Calculated properties

MoGa2 (Fddd), (311) facet; r2SCAN; E_surf: 1.6 J/m^2
RbBaMn4As4 (P4/mmm); r2SCAN; average volume per atom: 24 Å³ per atom
Ca10AlTi8NbSi10O50 (P-1), neutral O vacancy, O-rich; r2SCAN+U; ΔE_f: 5.8 eV
TiPt2Cu (Pmmn), (001) facet; the study of adsorption in HSE06+D4 (starting from r2SCAN's structures); HSE06-D4 adsorption energy of CO: -1.23 eV